| Formula | Space group | System | Theory | Remark | Result |
|---|---|---|---|---|---|
| gas-phase reaction Mo(PF3)3 → Mo(PF3)2 + PF3 | - | - | a collision-limit estimate on r²SCAN-D4//PBE0-D3(BJ) | not checked against measurements; a ground state's spin is unsure | log10 of an upper bound on the high-pressure rate constant in s⁻¹ (200 °C) -8.7; log10 of an upper bound on the high-pressure rate constant in s⁻¹ (300 °C) -3.5; log10 of an upper bound on the high-pressure rate constant in s⁻¹ (400 °C) 0.1 |
| single Ta adatom at an A step (with a square microfacet) of Ru(0001) | - | - | r²SCAN+rVV10 | this method missed its lab check on barriers; the slab's magnetism may be an artefact | hopping barrier on the upper terrace 0.502 eV; hopping barrier along the step's foot 0.966 eV; barrier for descending the step by a hop, from its upper edge 1.190 eV; Ehrlich-Schwoebel barrier by a hop (descent saddle less terrace saddle) 1.091 eV; barrier for descending the step by exchange, from its upper edge 0.268 eV; Ehrlich-Schwoebel barrier by exchange (descent saddle less terrace saddle) 0.168 eV |
| amorphous SiO2 with a surface Si-CH3 density of 4.1 nm⁻² | - | reacted CO2 (turned into C2H3O2 (with CH3 from the slab, on Si)), adsorbed at a surface density of 0.69 × 10¹⁴ per cm² | r²SCAN on r²SCAN+rVV10 geometries | one small patch, and a learned potential made the glass; other products may be lower | shift of the vacuum level by the adsorbate (relative to the adsorbate-free surface) 0.26 eV |
| [MoO3F2(H2O)]²⁻(aq) | - | distorted octahedron, spin multiplicity 1 | ωB97M-V/SMD//B3LYP-D4 with no outer waters | - | Wiberg bond order from Mo to F 0.36; lowest Wiberg bond order from Mo to oxo 1.45; highest Wiberg bond order from Mo to oxo 1.50; Wiberg bond order from Mo to water 0.12 |
| wurtzite BeO | P63mc | As on O's site, charge -1, no free-carrier scattering, 1e20 defects/cm³, 300 K, relaxation-time approximation | r²SCAN + T-matrix and Boltzmann transport | this method missed its lab check on dopants that give free carriers; the defect's scattering is probably a little low; the change in the bonds probably reaches beyond the atoms calculated | phonon frequency (below which 50% of the heat is carried) 9.5 THz; phonon mean free path (below which 50% of the heat is carried) 33 nm |
| the reaction MoOCl3* → MoOCl2* + Cl* on Si-terminated tetragonal MoSi2(112) | - | - | RPBE//rev-vdW-DF2 | this method puts whole depositions too far uphill | reaction energy (each species adsorbed separately) -1.19 eV |
| diamond cubic Si | Fd-3m | Te on Si's site next to interstitial O, charge +2, C1 but nearly Cs symmetry, local vibrational mode: the 2nd highest of 2, mostly of atoms other than the defect's O | PBEsol at r²SCAN's lattice | - | harmonic wavenumber (64-site cell, one k-point) 622 cm-1 |
| an adatom of O on free-standing monolayer SnSe (puckered) | - | - | DFT-HSE06 | the same atoms are lower as another defect; depends on the cell's size; not checked against measurements | binding energy of the free neutral atom to the sheet (positive if bound) 3.40 eV |